[SevenNet-l3i5 (machine-learned potential)] Ta₄SiC₂ [Cmcm], neutral H in an interstitial position (Hᵢ), relative to the pure elements, supercell of 42 atoms: formation energy E_f = 0.16 eV
[HSE06] YSc₄ [C2/m], neutral antisite Y on the Sc sublattice (YSc), cell size N_atoms = 30: electronic density of states near the Fermi level (within about 0.4 eV) = 1.421 states/eV per atom
[r2SCAN] Al₄B₂As₃Sb₃ [Cm], Sb-site Sn (SnSb) (site 2 of 3), on 1 of 9 sublattice sites: length of lattice vector a = 17.65 Å, unit cell dimension b = 3.890 Å, c-axis length = 8.020 Å, average nearest-neighbor distance at the doped site = 2.245 Å, volume change per atom = -0.288 %
[r2SCAN] LaAu₂Zn₂ [I4/mmm], (100)-oriented surface, film thickness 4.1 Å: electron work function = 3.80 eV
[HISS] Ni₄Cu₃Zn [I4/mmm], (100)-oriented surface, film thickness 7.9 Å (remark: doubtful: it includes the strain energy of another functional's geometry): surface energy γ = 1.74 J m-2
[r2SCAN] RbNbCl₆ [R3̄m], Cl-site S (SCl), on 1 of 24 sublattice sites (remark: doubtful: it includes the strain energy of another functional's geometry): substitutional energy = 2.59 eV
[optB88-vdW] CaPdPtGe₂ [I4̄m2], (100)-oriented surface, film thickness 4.3 Å: electron work function = 4.09 eV
[PET-OMat-S (machine-learned potential)] W₂RuCuAl₄ [Pmm2], neutral Al monovacancy (VAl) (next to 6 Al, 2 Ru and 4 W), relative to the pure elements, supercell of 32 atoms (remark: doubtful: the cell isn't fully relaxed): formation energy E_f = 2.36 eV
[HSE06] Nb2CuC [P63/mmc], (11-20) surface, 7.8 Å film: computed E_g = 0.00 eV
[r2SCAN] Cs2OsO2Cl4 [I4/mmm]: conduction-band effective mass = 5.60 mₑ
[PBEsol] TaCo4Al5 [P4/mmm], (110) surface, 8.0 Å film: electronic density of states near the Fermi level (within about 0.2 eV) = 0.700 states/eV per atom
[v2-sregTM] TiAgZnIn [P4mm], (110)-oriented surface, film thickness 8.4 Å: electron work function = 4.29 eV
[r2SCAN+D3(BJ)-ATM+SOC] MgHg3ZnTe5 [Cm], I substituting for Te (site 3 of 5), 1 in 15 (remark: doubtful: it includes the strain energy of another functional's geometry): substitutional energy = 0.61 eV
[r2SCAN+SOC] In₂PSb [P3̄m1], neutral P monovacancy (VP) (site 1 of 2), cell size N_atoms = 36: electronic density of states near the Fermi level (within about 0.4 eV) = 0.386 states/eV per atom
[PBEsol] Np₂NSb [R3̄m], (112̄0)-oriented surface, film thickness 10.0 Å: ⟨d_NN⟩ = 2.500 Å, z_max − z_min of the slab's atomic positions = 8.276 Å, minimum atomic pair distance r_min = 2.217 Å
[HISS] FrRhF6 [R-3], Cl substituting for F, 1 in 18: computed energy separation between the highest filled and lowest empty states = 2.320 eV, cell spin magnetic moment = 6 μB, largest local magnetic moment (spin contribution) = 1.291 μB